Computed values

AlGa6YN8 (#111) by PBEsol -> stiffness matrix element C13 142.2 GPa, stiffness matrix element C33 238.6 GPa, stiffness matrix element C44 94.04 GPa, Poisson's ratio (Voigt–Reuss–Hill average) 0.311, longitudinal sound velocity vl (polycrystalline) 7.007 km s⁻¹, isotropic aggregate VS 3.669 km s⁻¹
SnNa2F6 (#162) by r2SCAN -> formation energy from the elements -2.93 eV per atom
Ni2Fe3Ta (#42) by PBEsol (remark: without LO-TO splitting) -> ω_max(Γ) 391 cm⁻¹
MoLuO4I (#12) by B3LYP -> computed min. direct gap 1.973 eV, Hill-averaged shear modulus GH 25.88 GPa, VRH Young's modulus 68.82 GPa, Poisson's ratio (Voigt–Reuss–Hill average) 0.330, longitudinal sound velocity vl (polycrystalline) 4.259 km s⁻¹, isotropic aggregate VS 2.148 km s⁻¹